DFT results

| Crystal | Space group | Case | Functional | Remark | Result | measured |
|---|---|---|---|---|---|---|
| Fe₆NiPt | P4/mmm, tetragonal | 1 + 1 superlattice | rSCAN | - | density of states within about 0.4 eV of the Fermi level 0.679 states/eV per atom; spin polarisation near the Fermi level -64.63 %; largest spin moment on one atom 2.969 μB | - |
| ordered Sc₀.₅In₀.₅N | P3m1, trigonal | 1 + 1 superlattice | PET-OMAD-S (machine-learned potential) | - | elastic Debye temperature 406.1 K | - |
| ordered In₀.₅Ga₀.₅BPSb | P3m1, trigonal | 1 + 1 superlattice | HSE06@PBE | - | theoretical band gap 0.9 eV | - |
| SnBiSbTe₄ | - | 2D slab, two layers, turned 180°, Te over a deeper Te | HSE06@PBE | - | theoretical band gap 0.7 eV | - |
| FeBr2 | - | sheet | LDA | - | density of states within about 0.2 eV of the Fermi level 1.022 states/eV per atom; spin polarisation near the Fermi level -100 %; largest spin moment on one atom 3.443 μB | - |
| Bi2Te3 | - | sheet, two layers, turned 180°, Te over Te | PBE+D3(BJ) | - | electron affinity 4.3 eV | - |
| K₂Cu₂MnCdS₄ | P4̄m2, tetragonal | 1 + 1 superlattice | PBEsol | - | energy of formation -0.7 eV per atom | - |
| germanium monoselenide | - | 2D slab, two layers, parallel, Ge over Ge | rev-vdW-DF2 | doubtful | electron affinity 4.7 eV | - |
| InS | - | sheet | PBE+D3(BJ) | - | theoretical band gap 1.9 eV | - |
| BiSbTe3 | - | sheet, two layers, turned 180°, Te over a deeper Te | r2SCAN | doubtful | electron affinity 4.2 eV | - |
| SnSeTe | - | 2D slab | PBE+D3(BJ) | - | density of states within about 0.2 eV of the Fermi level 0.402 states/eV per atom | - |
| NaBiTe₂ | I4₁/amd, tetragonal | - | AM05 | - | mean electron mass 0.06 electron masses | - |
| TaNb₃BiAsP₂ | Pmm2, orthorhombic | 1 + 1 superlattice | PBEsol | - | density 9.487 g/cm³; mean distance to the nearest neighbour 2.578 Å; lattice constant a 3.433 Å; lattice constant b 3.435 Å; lattice constant c 11.96 Å; mean distance from As to its 6 nearest neighbours 2.603 Å | - |
| ordered GeS₀.₅Te₀.₂₅Se₀.₂₅ | Pm, monoclinic | 2 + 2 superlattice | r2SCAN0 | - | theoretical band gap 1.4 eV | - |
| Nb₂TiMoN₄ | P3̄m1, trigonal | 1 + 1 superlattice | PBE | - | volume 10 Å³ per atom | - |
| A-type scandia | - | - | PBE | - | theoretical band gap 3.5 eV | Sc2O3 (bixbyite, Ia-3): band gap 6.3 eV |
| GeBiSbSe₄ | - | 2D slab, two layers, turned 180°, Se over Bi | LDA | - | density of states within about 0.2 eV of the Fermi level 0.112 states/eV per atom | - |
| GeBi₂Te₄ | - | 2D slab, two layers, parallel, Te over Bi | rev-vdW-DF2 | - | ionization potential 5.1 eV | - |
| ordered Ga₀.₅Al₀.₅As₀.₅P₀.₅ | Pmm2, orthorhombic | 3 + 3 superlattice | GLLB-SC | doubtful | mean electron mass 0.18 electron masses | - |
| Ba₃SrBiSb | Pmmm, orthorhombic | 2 + 2 superlattice | PBE | - | mean distance from Sb to its 9 nearest neighbours 3.705 Å | - |
| BaCaNCl | R3m, rhombohedral | - | PBEsol | - | theoretical band gap 1.7 eV | - |
| FeCoPtNi | P4/mmm, tetragonal | - | PET-OMat-S (machine-learned potential) | - | volume 12 Å³ per atom | - |
| ordered InTe₀.₅Se₀.₅ | - | 2D slab | r2SCAN | - | theoretical smallest direct gap 1.577 eV | - |
| Pd₃CoSeSTe₂ | P3m1, trigonal | 1 + 1 superlattice | r2SCAN | - | volume 19 Å³ per atom | - |
| IrNiPtCu₃ | P3m1, trigonal | 1 + 1 superlattice | SevenNet-0 (machine-learned potential) | - | energy of formation 0.0 eV per atom | - |
| YSc2N3 | P-3m1 | - | PBEsol | - | theoretical band gap 0.0 eV | - |
| bismuth scandate | R3c, rhombohedral | - | PBE | - | density 7.117 g/cm³; mean distance to the nearest neighbour 2.111 Å; lattice constant a 5.780 Å; lattice constant c 14.61 Å; mean distance from Sc to its 6 nearest neighbours 2.141 Å | - |
| Sb2Se3 | - | sheet, two layers, parallel, Se over Sb | PBE+D3(BJ) | - | theoretical band gap 0.3 eV | - |
| LuSbPNF₂ | Pm, monoclinic | 2 + 2 superlattice | PBEsol | doubtful: it includes the strain energy of another functional's geometry | energy of formation -1.6 eV per atom | - |
| In2GaSb3 | P3m1 | - | r2SCAN | doubtful: it includes the strain energy of another functional's geometry | energy of formation -0.2 eV per atom | - |
| lead(II) bromide | - | 2D slab, two layers, parallel, Br over Br | HSE06@PBE | - | theoretical band gap 3.5 eV | - |
| PtSSe | - | 2D slab, two layers, turned 180°, Se over S | PBE+D3(BJ) | - | theoretical smallest direct gap 1.007 eV | - |